DFT results

- amorphous SiO2 with 4.1 OH per nm², band of the bend of CH bonded to two C and Hf (mixed with the C-C stretch of CH bonded to two C and Hf; the 4th highest in wavenumber of 6 such; 2 modes per cell) at the reacting site after the step O-H* + (O)2Hf(C5H5)(NMe2)* → (O)3Hf(C5H5)* + HNMe2 (earlier: HfCp(NMe2)3 binds at O-H and loses NMe2 as HNMe2, then the grafted group loses NMe2 as HNMe2 to another O-H), 1.5 nm² cell: r2SCAN+rVV10 (remark: one small patch, and a learned potential made the glass; the product may have lower forms) contribution of the assigned motion to the band 58 %